## tetragonal Ag2 La1 Mg4 (space group P4_2/mnm, no. 136)
r2SCAN meta-GGA results
CIELAB lightness: 87
a*: -1
CIELAB b*: 5
chroma in the CIE L*a*b* colour space: 5

## orthorhombic Ga2 Pt1 Zr1 (space group Cmcm, no. 63)
r2SCAN meta-GGA results
CIELAB lightness: 76
a*: 3
CIELAB b*: -3
chroma in the CIE L*a*b* colour space: 4

## hexagonal As2 Pd1 Ti6 (space group P-62m, no. 189)
r2SCAN meta-GGA results
CIELAB lightness: 79
a*: 2
CIELAB b*: 4
chroma in the CIE L*a*b* colour space: 5

## trigonal Ag1 As2 Ca1 Cu2 (space group P-3m1, no. 164)
r2SCAN meta-GGA results
CIELAB lightness: 65
a*: -4
CIELAB b*: -6
chroma in the CIE L*a*b* colour space: 7